First-principles data

tetragonal LaHfRh2 [P4/mmm, no. 123] by r²SCAN+SOC → density of states within about 0.2 eV of the Fermi level 0.764 states/eV per atom, mean Fermi velocity 3.365 10⁵ m/s
orthorhombic TiRh2Ge2 [Fmmm, no. 69] by r²SCAN → volume 15.9 Å³ per atom